DFT results

crystal & symmetry & case & method & remark & total spin magnetic moment of the cell [μB] & maximum spin magnetic moment on a single atom [μB] \\
\hline
CdI2-type silicon disulfide & P$\bar{3}$m1 & Mo$_{Si}$ defect, 1 out of 9 & TASK & - & 2 & 1.757 \\
half-Heusler TiPtGe & - & Bi$_{Pt}$ defect, 12.5% Bi substitution & DFT (LDA) & doubtful: the moment doesn't fit the electron count, so bands are partly filled on this k-mesh & 2.656 & 0.334 \\
Ga7Te10 & R32 & Zr substituting for Ga (site 1 of 3), 1 in 14 & B3LYP & - & 1 & 0.624 \\
Ag$_2$MnGeS$_4$ & I$\bar{4}$ & P$_{S}$ defect, 1 out of 16 & r²SCAN+rVV10 & - & 1 & 4.276 \\